Computed values

Crystal & Symmetry & Theory & ΔH$_f$ [eV per atom] \\
\hline
C$_{10}$H$_{17}$ & P$\bar{1}$ & r²SCAN+rVV10 & -0.12 \\
Pd2SnTm & Fm-3m & r²SCAN & -0.92 \\
HfTe & P-3m1 & r²SCAN+D4 & -0.60 \\
NiCd$_2$ & Cmcm & r²SCAN & 0.05 \\
In3O3N & R3m & r²SCAN & -1.27 \\
Mg$_2$AlB$_6$ & P6/mmm & r²SCAN & -0.18 \\
Ta$_2$VRe$_2$ & P4/mmm & r²SCAN & -0.43 \\
Li4Zn2P2S & P-3m1 & r²SCAN+D4 & -0.91 \\